Crystal & Functional & Remark & Al-H bond length within the adsorbate [Å] \\
\hline
AlHCp adsorbed on Al/Ru-terminated RuAl(110) & rev-vdW-DF2 & an adsorbate's ring lies on the surface, and has nearly left its metal; some starts fell apart, so it may be short-lived & 1.95 \\